Simulation summary

DFT-PBE gives anti-CdCl2-type Cs2O (under an applied pressure of 2 GPa) an electron band mass of 0.34 m_e. PET-OMat-S (machine-learned potential) gives orthorhombic Au4CuIn2Sn (Pmm2) (under an applied pressure of 16 GPa) an atomic volume of 17.6 Å3/atom. SevenNet-0 (machine-learned potential) gives tetragonal BaSrZr2O6 (P4/mmm) an atomic volume of 15.1 Å3/atom. DFT (LDA) gives γ-Si3N4 (Fd-3m) (at 4.5 GPa) a computed direct gap Eg,dir of 3.351 eV. As measured, Si3N4 (c (cubic), Fd-3m) at ambient pressure has a band gap of 4.8 eV.